DFT results

Within r2SCAN+rVV10, interstitial Au in cristobalite-like GeSe2 [I-42d] is found to have a Bader charge of the Au atom in charge state +1 of 0.04 e. Within r2SCAN, a gold interstitial in monoclinic Al7GaN8 [No. 8] (atomically ordered alloy) (remark: this charge state isn't settled) is found to have a Bader charge of the Au atom in charge state +2 of 0.04 e. Within r2SCAN+rVV10, a gold interstitial in 2H-molybdenum(IV) selenide [No. 194] is found to have a Bader charge of the Au atom in charge state +1 of 0.04 e and a Bader charge of the Au atom in charge state 0 of 0.08 e.